First-principles data

- α-cristobalite SiO₂(101) with OSiMe3 and OH coverages of 2.4 and 2.4 nm⁻², surface C atom (bonded to 3 H, and to N of the adsorbate; 1.6 Å below the adsorbate-free surface's top heavy atom) beside reacted NF3 (split into CH3F2N (with CH3 from the slab, with no bond to the surface) and F (on Si)), surface concentration Γ = 0.61 nm⁻²: HSE06 ΔSCF on r²SCAN+rVV10 geometries (remark: its lab check passed, but had no case like this; one of several forms of this termination; other products may be lower) EB(C 1s) (adsorbate-free surface E_vac = 0, calibrated to one experimental line) 290.69 eV
- amorphous Si₂N₂O surface terminated with 1.7 NH₂, 3.4 OH and 3.4 NH groups per nm², reaction O-[C3H9Si]* + MoO2Cl2 → O-MoOCl2(O[C3H9Si])* at a full inhibitor layer of (dimethylamino)trimethylsilane (bound by SiMe3(NMe2) + H* → SiC3H9* + C2H7N; 2.5 per nm²), less one molecule per cell,, lateral cell area: 1.18 nm²: r²SCAN+rVV10 (remark: not checked against measurements; an unconfirmed saddle; its edge-sharing tetrahedra may be unusually reactive; one patch of a glass that a learned potential made; the slab has a lower form) saddle-point energy relative to the isolated reactants 1.03 eV, activation energy from the adsorbed state 2.20 eV
- polar o-phase (Pca21) ZrO₂ (111) film with 5 layers of metal ions and vacuum on both sides, polarization along c, H₂O adsorbed on both sides, 2 per side per 46 Å² surface cell: r²SCAN+rVV10 (remark: not checked against measurements; it may have no barrier to the lower form; only metastable) average Bader charge per cation in cation layer 1 from the P+ surface 2.67 e, average Bader charge per cation in cation layer 2 from the P+ surface 2.68 e, average Bader charge per cation in cation layer 3 from the P+ surface 2.68 e, average Bader charge per cation in cation layer 4 from the P+ surface 2.69 e, average Bader charge per cation in cation layer 5 from the P+ surface 2.68 e
- amorphous InGaZnO4 of low density (4.75 g/cm³), Zn atom (neighbours O at 1.88, 1.97 and 1.98 Å; H at 1.74 Å; nearest metal In at 2.99 Å; 1.74 Å from the defect) at an O vacancy holding one H (charge +1; as H on metal; the missing O was bonded to 1 In, 1 Ga and 1 Zn; nearest metals In at 2.0 Å, Zn at 2.0 Å, Ga at 3.4 Å, In at 3.6 Å and Zn at 4.1 Å): r²SCAN (remark: not checked against measurements; a learned potential made the glass; without the cell's charged background, about 0.2 eV higher per unit of positive charge; with the core hole its sign may differ) initial-state contribution to the Zn 1s binding energy shift from the average over Zn atoms in the defect-free film 0.59 eV, Zn 1s BE shift (initial state only, same atom, defective minus pristine) 0.76 eV